pristine (0001) facet of Co, ordered monolayer of the phosphonic acid C4H11O3P (R-PO(OH)2 → RPO3H* + ½ H2, R = butyl), 1-molecule cell, 3.81 molecules/nm²; rev-vdW-DF2 (remark: this kind of calculation missed its lab check; such tilts were far too large); chain tilt θt away from the perpendicular to the surface 49 degrees